DFT results

ScPdSb(110) covered by CdTe(110) was studied in r²SCAN+rVV10, where its W_sep equals 1.47 J/m², its shortest interfacial contact distance equals 2.77 Å and its dipole-induced potential shift at the interface equals -0.140 eV.
ThSe(100) covered by Ag(100) was studied in r²SCAN+rVV10, where its W_sep equals 1.38 J/m², its shortest interfacial contact distance equals 3.26 Å and its contact potential difference (CPD) equals 1.67 eV.
Within r²SCAN+rVV10 with HSE06 band edges, Pnma Na2S5(011) on Pna21 CdP2(100) is found to have a valence-band edge of Na2S5 above that of CdP2 of -1.32 eV and a conduction-band edge of Na2S5 above that of CdP2 of -0.654 eV.
SnF3(110) covered by YF3(010) was studied in r²SCAN+rVV10, where its W_sep equals 0.473 J/m², its shortest interfacial contact distance equals 2.38 Å and its dipole-induced potential shift at the interface equals 0.260 eV.